r2SCAN+SOC run on orthorhombic Zn4Pd3AgBa2 in C222, no. 21 finished: density of states within about 0.2 eV of the Fermi energy = 0.474 states/eV per atom
r²SCAN run on tetragonal ScRuBi2O6 in P4/mmm, no. 123, in the unit cell of Bi2RuFeO6 finished: density of states within about 0.2 eV of the Fermi energy = 0.480 states/eV per atom
PBEsol run on B20 CrGe in P213, +1.5% uniaxial strain along [111], other dimensions held finished: density of states within about 0.2 eV of the Fermi energy = 0.966 states/eV per atom, near-E_F spin polarization = 32.06 %, largest local spin magnetic moment μ_spin = 0.855 μB, E(ε) − E(0) = 2.740 meV per atom, axial stress under uniaxial loading (tensile positive) = 4.439 GPa
HSE06 run on orthorhombic FeRhCaAsP in Imm2, no. 44, sheared by +1.5% between the [010] and [001] axes finished: density of states within about 0.2 eV of the Fermi energy = 0.286 states/eV per atom
rev-vdW-DF2+SOC run on trigonal MnSe in P-3m1, no. 164 (remark: not the ground state) finished: density of states within about 0.2 eV of the Fermi energy = 0.809 states/eV per atom, largest local spin magnetic moment μ_spin = 2.320 μB, largest absolute orbital contribution to an atom's magnetic moment = 0.025 μB
SG4 run on ZrIr8 in I4/mmm finished: density of states within about 0.2 eV of the Fermi energy = 1.091 states/eV per atom
BEEF-vdW run on orthorhombic Co2La2Mg in Cmmm, no. 65, under uniaxial strain of +2.4% in the [001] direction, other dimensions fixed finished: density of states within about 0.2 eV of the Fermi energy = 1.057 states/eV per atom, near-E_F spin polarization = -27.99 %, largest local spin magnetic moment μ_spin = 0.994 μB
TM run on orthorhombic SnTa3Si in Cmmm, no. 65 (remark: doubtful: the cell isn't fully relaxed) finished: density of states within about 0.2 eV of the Fermi energy = 0.563 states/eV per atom